Calculated properties

When tetragonal ordered CaMg0.5Zn0.5 (P4/mmm) is calculated with r2SCAN, the imaginary part of the interband dielectric function at 0.5 eV is 69, the imaginary part of the interband dielectric function at 0.75 eV is 20, the imaginary part of the interband dielectric function at 1 eV is 8.4, the imaginary part of the interband dielectric function at 1.25 eV is 5.8, the imaginary part of the interband dielectric function at 1.5 eV is 7.6 and the imaginary part of the interband dielectric function at 2 eV is 8.8.